First-principles data

Calculations on a Co interstitial defect (Coᵢ) in ordered Hf₀.₅Zr₀.₅O₂ (P-1) (an ordered alloy, in the growth that favours it most, with chemical potentials relative to the elements of 0 eV for Co) with r2SCAN with HSE06 band edges (remark: a lower state may be missing; not checked against measurements) yield a formation energy with Fermi level at valence band top (charge +3) of -4.98 eV, a formation energy with Fermi level at valence band top (charge +2) of -3.64 eV, a formation energy with Fermi level at valence band top (charge +1) of -0.61 eV, a formation energy with Fermi level at valence band top (charge 0) of 3.49 eV, a formation energy with Fermi level at valence band top (charge -1) of 7.93 eV and a formation energy with Fermi level in mid gap of 1.74 eV.

With hybrid DFT (HSE06), we obtain for V_O near the Al₂O₃/Si(001) interface (2.3 Å into the amorphous Al2O3 from interface 2, the lower (001) face of Si against Al2O3, at a site bonded to 3 Al) (remark: one site in one model; one charge is only metastable; the glass itself may hold the carrier; includes a wider rearrangement of the stack; this method missed its lab check; includes rebonding) a mass-weighted displacement ΔQ between the charge states (+1/0) of 14.7 amu^½ Å.

Calculations on the Sr-N pair (SrZr–NO) in m-ZrO₂ (charge +2, spin 1/2, on the O site with 3 Zr at a mean 2.09 Å, about C1 symmetry) with DD-PBE0 on HSE06 geometries yield a net spin on all the N atoms of 0.64 electrons, a net spin on all the O atoms of 0.35 electrons, a net spin on all the Sr atoms of 0.00 electrons and a net spin on all the Zr atoms of 0.01 electrons.

With r2SCAN with a full core hole, we obtain for an O atom (neighbours Ga at 1.82 Å (which has 4 O), Zn at 1.96 Å (4 O), In at 2.12 Å (6 O)) in non-crystalline In–Ga–Zn oxide with [In]:[Ga]:[Zn] = 2:1:3 (defect-free, quenched sample 7, 1 eV broadening, energy scale calibrated to ZnO's measured peak) (remark: such values missed their lab check; a learned potential made the glass) an onset of the O K-edge absorption (where the cross-section reaches 0.25 Mb) of 531.84 eV, a centroid of the O K-edge absorption (over 528 to 548 eV) of 538.69 eV, a peak energy of the O K-edge absorption (1st of 3 peaks) of 533.7 eV, a peak energy of the O K-edge absorption (2nd of 3 peaks) of 537.6 eV and a peak energy of the O K-edge absorption (3rd of 3 peaks) of 540.9 eV.

With DFT (r2SCAN), we obtain for the Hf-Hf pair (HfAl–HfAl) in corundum (Al₂O₃) (in its lowest form at each charge) (remark: the supercell may bias an open shell's anisotropy; not checked against measurements) a lowest principal value of the elastic dipole (positive if it expands the crystal) (charge -1, Fermi level at the valence band top) of 29.3 eV, a middle principal value of the elastic dipole (positive if it expands the crystal) (charge -1, Fermi level at the valence band top) of 39.8 eV and a highest principal value of the elastic dipole (positive if it expands the crystal) (charge -1, Fermi level at the valence band top) of 52.1 eV.

Calculations on Al(CH2CHCH2)(CH3)2 adsorbed on Al-terminated NiAl(100) with rev-vdW-DF2 yield a zero-point energy change on adsorption of -0.03 eV, a net Bader charge on the adsorbate of -1.65 e, a work function change on adsorption (one adsorbate per 1.0 nm²) of 0.06 eV and a highest harmonic wavenumber of the adsorbate of 2996 cm-1.

Calculations on Lu substituting for Hf (LuHf) in ferroelectric orthorhombic HfO₂ (charge 0, spin 1/2, about C1 symmetry, nucleus: Hf with 7 O at 2.05 to 2.20 Å, 3.17 Å from the atom with the most spin) with hybrid DFT (HSE06) (remark: a lower, rearranged state exists; the defect's images may have set the spin's place; the electron may be partly the host's own) yield a net spin on the atom (in its Voronoi cell) of -0.006 electrons and a net d spin on the atom (in its PAW sphere) of -0.006 electrons.

With r2SCAN+rVV10, we obtain for the ligand transfer O* + NbCl5 → O-NbCl4* + Cl*, which hands Cl to a top Ga atom (originally bonded to 3 O) on adsorbate-free β-Ga₂O₃(010) (1.37 nm² cell) (remark: not checked against measurements; a barrierless path may exist; a higher saddle may lie on the way; the surface is metastable, as it has a lower form) an activation barrier (from the adsorbed state) of 0.00 eV and a transition-state energy (relative to the separated reactants) of -3.64 eV.